Simulation summary

With HSE06 hybrid DFT, we obtain for In2TaNbO6 (space group R3, No. 146) a volume of 19.0 Å³/atom.
Calculations on D03 Fe3Ni with r2SCAN meta-GGA yield a net moment of 2.35 μB/atom.
Calculations on Ca3Ga2Si3O12 garnet (temperature: 600) with Boltzmann equation in PET-MAD, on a structure that the potential relaxed and DFT didn't yield a share of the lattice thermal conductivity that is tunnelling between modes at 600 K by the Boltzmann equation in a learned potential of 30.95 %, a share of the heat-carrying phonons' scattering that is by four-phonon collisions at 600 K by the Boltzmann equation in a learned potential of 6.4 %, a free path beyond which half of the heat is carried at 600 K by the Boltzmann equation in a learned potential of 25.7 nm, a lattice thermal conductivity along a at 600 K by the Boltzmann equation in a learned potential of 4.38 W/(m K), a lattice thermal conductivity along b at 600 K by the Boltzmann equation in a learned potential of 4.38 W/(m K) and a lattice thermal conductivity along c at 600 K by the Boltzmann equation in a learned potential of 4.38 W/(m K).
With HSE06 hybrid DFT, we obtain for MgZnS2 (space group R3m, No. 160) a calculated least direct gap of 3.58 eV, a density of 2.99 g/cm³ and an energy above competing phases of 24 meV/atom.
Calculations on CuZn4O5 (space group I-4, No. 82) (temperature: 300) with Boltzmann equation in PET-MAD, on a structure that the potential relaxed and DFT didn't yield a share of the lattice thermal conductivity that is tunnelling between modes at 300 K by the Boltzmann equation in a learned potential of 5.00 %, a share of the heat-carrying phonons' scattering that is by four-phonon collisions at 300 K by the Boltzmann equation in a learned potential of 16.0 %, a free path beyond which half of the heat is carried at 300 K by the Boltzmann equation in a learned potential of 24.6 nm, a lattice thermal conductivity along a at 300 K by the Boltzmann equation in a learned potential of 7.32 W/(m K), a lattice thermal conductivity along b at 300 K by the Boltzmann equation in a learned potential of 7.32 W/(m K) and a lattice thermal conductivity along c at 300 K by the Boltzmann equation in a learned potential of 6.87 W/(m K).
Calculations on Pt5SeS4 (space group P42/m) (temperature: 300) with Boltzmann equation in r2SCAN yield a mean lattice thermal conductivity at 300 K by the Boltzmann equation in r2SCAN of 47.19 W/(m K), a lattice thermal conductivity in its worst direction at 300 K by the Boltzmann equation in r2SCAN of 44.74 W/(m K), a ratio of the best direction's lattice thermal conductivity to the worst's at 300 K by the Boltzmann equation in r2SCAN of 1.08, a mean width of the phonons, as a share of their frequency, at 300 K by the Boltzmann equation in r2SCAN of 0.25 % and a share of the lattice thermal conductivity that is tunnelling between modes at 300 K by the Boltzmann equation in r2SCAN of 0.63 %.
With r2SCAN's bands with HSE06's correction to the gap (with spin-orbit coupling), we obtain for HgTe6 (space group C2, No. 5) (temperature: 300, carriers: electrons, doping: 19) a calculated band gap with spin-orbit coupling of 1.01 eV.
Calculations on K2Co2O5 (space group Cmce, No. 64) with r2SCAN+U+rVV10 yield a net moment of 0.00 μB/atom.
With HSE06 hybrid DFT, we obtain for AlMoO4 (space group C2/m, No. 12) a calculated least direct gap of 2.24 eV.
Calculations on CsGaSe2 (space group C2/c, No. 15) (gap: G0W0, wavelength: 193, period: 100, width: 30, height: 150) with Meep, on r2SCAN with the gap of G₀W₀@r2SCAN yield a wire grid's extinction ratio at 193 nm of 40.8 dB and a wire grid's transmittance at 193 nm of 18 %.
With r2SCAN meta-GGA, we obtain for SrGa2As2 (space group P63/mmc, No. 194) a net moment of 0.00 μB/atom.
With Boltzmann equation in r2SCAN, with Al's mass set to 69.7, we obtain for GaAlP2 (space group I-42d, No. 122) (temperature: 300, grain: 20, mass of: Al, mass: 69.7) a mean lattice thermal conductivity in grains of 20 nm at 300 K by the Boltzmann equation in r2SCAN, with one element's mass changed of 7.40 W/(m K).
Calculations on Y2BeO4 (space group Pnma, No. 62) with r2SCAN meta-GGA yield an energy of formation of -3.59 eV/atom.
Calculations on SrPb2SeS2 (space group Immm, No. 71) (carriers: holes) with HSE06 with spin-orbit coupling where it matters, at 300 K yield a density-of-states mass of the holes in HSE06 of 0.65 mₑ.
Calculations on CsDySb2Te5 (space group Pnma, No. 62) with r2SCAN+rVV10 yield a volume of 36.6 Å³/atom.
Calculations on SrPbNdCoTi2O9 (space group Ima2, No. 46) with r2SCAN+rVV10 yield a volume of 11.5 Å³/atom.